Formula & Symmetry & Theory & Result \\
\hline
TiBeSi & I41md & r2SCAN meta-GGA & mean atomic volume 12.9 Å^3/atom \\
TlCs2H2 & R-3m, rhombohedral & r2SCAN meta-GGA & formation energy from the elements -0.20 eV/atom \\
Sb2SI & R-3m, rhombohedral & rev-vdW-DF2 & net magnetization 0.00 μB/atom \\
PtCa3 & Cmcm, orthorhombic & r2SCAN, from the optical spectrum & Drude plasma energy ħω_p 2.67 eV \\
VGaO4 & I41md, tetragonal & r2SCAN meta-GGA & net magnetization 0.00 μB/atom \\
Au2ZnSiO4 & P42/nnm, tetragonal & r2SCAN meta-GGA & formation energy from the elements -1.48 eV/atom \\
Y3P & Pnma, orthorhombic & r2SCAN meta-GGA & net transport spin polarization along the majority-spin direction 0.0 %; smallest principal plasma frequency 1.07 eV; ωp (maximum over directions) 1.29 eV; ρλ 64.3 10⁻¹⁶ Ω m²; best-axis ρλ product 52.0 10⁻¹⁶ Ω m²; ρ0λ along the worst transport axis 77.4 10⁻¹⁶ Ω m² \\
Bi2Th & P4/nmm, tetragonal & r2SCAN meta-GGA & electron-phonon resistivity at 300 K 19.9 uOhm cm \\